Calculated properties

Task: estimate the r2SCAN ΔSCF on r2SCAN+rVV10 geometries result for a C atom (in C9H21HfO3; bonded to 3 H and C; one of 6 alike) of the adsorbed product of the step O-H* + Hf(OiPr)4 → O-Hf(OiPr)3* + iPrOH on (101) surface of α-cristobalite SiO2 with a single-silanol density of 4.9 nm⁻² (coverage = 0.61/nm2) (remark: its lab check passed, but had no case like this; the product may have lower forms).
Answer: C 1s binding energy (referenced to the vacuum level of the adsorbate-free surface, calibrated to one measured line) 290.24 eV

Q: What does ωB97M-V/C-PCM//B3LYP-D4 give for HF attack on an InF2(H2O)-OIn(OH)2(H2O) cluster representing In2O3 with In–O bond rupture in aqueous medium (plus 3 explicit H2O, etchant conc. 1 M, route beginning with attachment of the incoming group to the metal) (remark: this method missed its lab check; the change with temperature is unreliable; the metal has fewer neighbors than in many solids, so may react far more easily than its film; the metal may hold too few waters; ωB97M-V's barriers on metals are below measured ones; forms with a further bridge, which can be much lower, were left out)?
A: The base-10 logarithm of the per-bond Eyring rate in s⁻¹ at 80 °C and an etchant concentration of 1 mol L⁻¹ is 3.8.

Task: estimate the ωB97M-V//ωB97X-D3(BJ) result for elimination of a neutral Sb atom from gaseous Sb(SiH3)⁻ to form SiH3⁻ (remark: not checked against measurements).
Answer: ΔE_diss(0 K) 2.46 eV

Task: estimate the DD-PBE0 result for interstitial F in amorphous InGaZnO4 (cooled at 270 K/ps) (at a site where it rests at charge -1 as a fluoride ion, with F bonded to Ga at 2.06 Å, In at 2.21 Å, Fermi level at the conduction band minimum, against ½F2) (remark: a learned potential made the glass; not checked against measurements; one site in one model; includes a lasting rearrangement of the glass).
Answer: charged-state formation energy (q = -1) -3.40 eV

Q: What does r²SCAN give for a Ga atom (bonded to 4 O; 3.92 Å from the defect) at an O vacancy holding one H (charge -1; as H on metal; the missing O was bonded to 3 Ga; nearest metals Ga at 1.6 Å, In at 1.8 Å, Ga at 2.1 Å, Ga at 3.1 Å and Ga at 3.4 Å) in amorphous In-Ga-O with In:Ga = 1:5 (remark: not checked against measurements; a learned potential made the glass; metals trap two of the electrons, and in HSE06 such forms are almost never as stable as charge +1; without the cell's charged background, about 0.2 eV higher per unit of positive charge; with the core hole its sign may differ)?
A: The initial-state Ga 1s binding energy relative to the average for gallium in the defect-free film is 0.05 eV and the Ga 1s binding energy shift in the initial-state approximation, relative to the same atom without the defect is 0.10 eV.

Q: What does PBE0-D3(BJ)//ωB97X-D3(BJ) give for gaseous Pd(CO)4 (name: tetracarbonylpalladium) (remark: not checked against measurements)?
A: The vertical ionisation energy (VIE) is 8.98 eV, the adiabatic ionization energy (AIE) is 8.17 eV, the adiabatic electron affinity (optimised anion fragmented but still loosely held together) is 0.62 eV and the E(neutral) − E(anion) at the optimised anion geometry (weakly bound fragments) is 1.17 eV.

Q: What does HISS give for a Ru dopant on a Hf site (Ru_Hf) in m-hafnium oxide (overall spin moment 1 μB when the defect charge is -1, 0 μB when it is -2) (remark: such values missed their lab check)?
A: The classical (Franck-Condon) emission energy for radiative electron capture at charge -1 is 0.88 eV and the vertical photoionization energy for electron emission from charge state -2 is 2.87 eV.

Q: What does PBE0-D3(BJ)//ωB97X-D3(BJ) give for the gas-phase ion-pair formation e⁻ + Rh(allyl)(CO) → Rh(CO)⁻ + allyl⁺ + e⁻ (remark: not checked against measurements)?
A: The thermochemical threshold at 0 K is 9.82 eV.

Q: What does rev-vdW-DF2 give for the band of the umbrella of CH3 bonded to Si (3 modes per cell) at the reacting site after the step O-H* + SiMe3(NMe2) → O-SiMe3* + HNMe2 on Si(100)-(2×1) with 0.5 ML OH and 0.5 ML H (one of each on every dimer, OH all on one side of the row) (slab model with a cell area of 1.2 nm²) (remark: not checked against measurements; the product may have lower forms)?
A: The IR intensity per cell with the field normal to the surface is 16 km/mol.

Task: estimate the r2SCAN ΔSCF on r2SCAN+rVV10 geometries result for an O atom (bonded to H and C) of intact adsorbed tBuCOOH on clean Ru(0001) surface (coverage = 0.99/nm2) (remark: not checked against measurements).
Answer: core-level O 1s binding-energy shift (relative to O bonded to H and C in gaseous tBuCOOH, after adding the adsorbate-free surface's work function) -1.60 eV, initial-state part of the O 1s shift (relative to O bonded to H and C in gaseous tBuCOOH, after adding the adsorbate-free surface's work function) 1.36 eV and final-state (screening) part of the O 1s shift (relative to O bonded to H and C in gaseous tBuCOOH, after adding the adsorbate-free surface's work function) -2.96 eV

Task: estimate the scalar-relativistic r2SCAN result for an isolated pair of neutral Si and Se atoms (lowest electronic state found, positive if the Se end is positive).
Answer: dipole moment function μ(R) at R = 0.5 Å 0.37 D, dipole moment function μ(R) at R = 0.6 Å 0.43 D, dipole moment function μ(R) at R = 0.7 Å 2.08 D, dipole moment function μ(R) at R = 0.8 Å 2.10 D, dipole moment function μ(R) at R = 0.9 Å 1.91 D and dipole moment function μ(R) at R = 1 Å 1.65 D

Q: What does rev-vdW-DF2//r2SCAN+rVV10 give for the removal of one surface atom as AlF(g) on F/Al(110) with 6.7 F atoms nm⁻² adsorbed on the originally clean surface (in-plane supercell area: 0.90 nm2) (remark: not checked against measurements; a rebuilt layer, which a real surface needn't reach; an upper bound)?
A: The energy cost of removal at the easiest site found, with any ligands abstracted from the surface is 2.04 eV.

Q: What does rev-vdW-DF2 on r2SCAN+rVV10 geometries give for the reaction Si-O + H2S → Si-SH + H-O of one molecule with one Si-O bond in methyl-terminated OSG (SiCOH) with Me/Si ≈ 0.67 (Si27C18O45H54 cell) (one typical bond, r = 1.62 Å, θ(Si–O–Si) = 150°, nearest neighbors of attacked Si: 3 O and 1 C, of leaving O: 2 Si) (remark: the same calculation in r2SCAN+rVV10 missed its lab check on reaction energies; the glass is a bond-switching model)?
A: The ΔEr with respect to the isolated gas molecule and the empty glass host (exothermic if < 0) is 0.92 eV.

Q: What does PBE0-D3(BJ)//ωB97X-D3(BJ) give for the gas-phase dissociation IrCp(C2H4)(CO) → Ir(C2H4)(CO) + Cp (remark: not checked against measurements)?
A: The BDE at 0 K is 4.16 eV.

Task: estimate the ωB97M-V//r2SCAN+rVV10 result for Mo(CO)6 adsorbed on a full inhibitor layer of 1,2,4-triazole (bound by triazole + OH* → C2H2N3* + H2O; 2.7 per nm²) on OH-terminated amorphous Al2O3 (7.2 OH nm⁻²) (1.11 nm² periodic slab model) (remark: not checked against measurements; one patch of a glass that a learned potential made; the slab has a lower form).
Answer: E_ads of the molecule (negative = bound) -0.87 eV

Q: What does r2SCAN-D4//ωB97X-D3(BJ) give for the gas-phase dissociation ZnH(vinyl) → ZnH + C2H3 (remark: not checked against measurements)?
A: The BDE at 0 K is 3.21 eV.

Task: estimate the ωB97X-D3(BJ) result for gaseous CH3CH2OH.
Answer: dipole moment 1.66 D

Q: What does r²SCAN give for an In atom (bonded to 6 O; 3.39 Å from the defect) at an O vacancy (charge 0; the missing O was bonded to 1 In, 1 Ga and 2 Zn; nearest metals Ga at 1.7 Å, Zn at 1.7 Å, In at 1.8 Å, Zn at 2.3 Å and In at 3.4 Å) in non-crystalline In–Ga–Zn oxide with [In]:[Ga]:[Zn] = 1:1:2 (remark: not checked against measurements; a learned potential made the glass; with the core hole its sign may differ)?
A: The initial-state In 1s binding energy relative to the average for indium in the defect-free film is 0.01 eV and the In 1s binding energy shift in the initial-state approximation, relative to the same atom without the defect is 0.12 eV.

Q: What does LDA give for Mg+Ta co-substituted rocksalt GaN (cation-site fractions: 25% Mg, 12.5% Ta) (fully relaxed Ga30Mg12Ta6N48 supercell, one special quasi-random structure) (remark: the same calculation in r2SCAN+rVV10 missed its lab check)?
A: The total energy difference with respect to the wurtzite phase is 341.2 meV per formula unit.

Q: What does rev-vdW-DF2 give for atomic P adsorbed on Ni/Si-terminated NiSi(010) (axes b < a < c) (remark: this method missed its lab check)?
A: The formation energy relative to PH3(g) and H2(g) is -1.43 eV.

Task: estimate the r2SCAN on HSE06 geometries result for Ga on In's site in bixbyite In2O3 (Ia-3) (charge +1, spin 1/2, on the In site with 6 O at a mean 2.18 Å, about C1 symmetry, nucleus: In with 6 O at 2.11 to 2.26 Å, 4.81 Å from the atom with the most spin) (remark: the isotropic part lacks core polarization).
Answer: ¹¹⁵In isotropic hyperfine constant -55.7 MHz and anisotropic ¹¹⁵In hyperfine interaction constant b (A∥ = a + 2b) 1.50 MHz

Q: What does HSE06 give for free-standing 2H-WS2 monolayer with Nb at the S site?
A: The favored charge state with the Fermi energy at the gap centre is 0.00 e, the q_max (stable charge states) is 1 e and the lowest accessible stable charge state q is 0.00 e.

Q: What does r²SCAN give for Si3Ge (P-4m2) doped with arsenic to 3.8×10²⁰ cm⁻³ (3.12% of the germanium sites) (long-range-ordered alloy, regularly spaced neutral dopants, constrained to the pristine r2SCAN cell) (remark: not checked against measurements)?
A: The SOC-induced change in EF − E_CBM (undoped host, rigid-band approximation, same electron concentration) is -0.001 eV.

Task: estimate the B2GP-PLYP-D3(BJ)//ωB97X-D3(BJ) result for the gas-phase ion-pair formation e⁻ + Ge(OH)(hfac) → Ge(OH)⁺ + hfac⁻ + e⁻ (hfac: hexafluoroacetylacetonato) (remark: not checked against measurements).
Answer: thermochemical threshold at 0 K 7.07 eV